First-principles data

| Crystal | Case | Method | Remark | E$_{TS}$ − E(separated reactants) [eV] | Energy barrier with respect to the adsorbed state [eV] | ΔE, separated reactants → adsorbed products [eV] | ΔE$_{r}$ for non-interacting reactants going to non-interacting products [eV] |
|---|---|---|---|---|---|---|---|
| a-SiO$_{2}$ with a surface OH coverage of 4.1 per nm² | reaction O-H* + MoO2Cl2 → O-MoO2Cl* + HCl at a full inhibitor layer of benzotriazole (bound by benzotriazole + OH* → C6H4N3* + H2O; 2.1 per nm²), less one molecule per cell,, 1.45 nm² cell | ωB97M-V//r2SCAN+rVV10 | not checked against measurements; one patch of a glass that a learned potential made; the reference layer relaxed to a lower form; the slab has a lower form | 0.37 | 1.29 | -0.13 | 0.18 |